{"formula": "RbSnBrF2", "sg": "P2_1/m", "xc": "r2SCAN+rVV10", "a-axis hole mass m_h,a [m_e]": 0.49, "b-axis hole mass m_h,b [m_e]": 5.9}
{"formula": "Ac3PaP2N8", "sg": "P-3m1", "xc": "r²SCAN", "m* of holes parallel to the (001) plane [m_e]": 1.9, "effective hole mass along the crystallographic c axis [m_e]": 0.93}
{"formula": "SrCoIO6", "sg": "P312", "xc": "r²SCAN", "m* of holes parallel to the (001) plane [m_e]": 16, "effective hole mass along the crystallographic c axis [m_e]": 11}
{"formula": "ZnInF5", "sg": "C2/c", "xc": "r²SCAN", "hole effective mass at 5° from the c axis [m_e]": 1.4, "m* of holes at 5° from the normal to (100) [m_e]": 2.5, "b-axis hole mass m_h,b [m_e]": 10}